Computed values

Zn2TaN3 in Cmc21 / a search for surface states (r2SCAN) / calculated Eg(surface, semilocal): 2.60 eV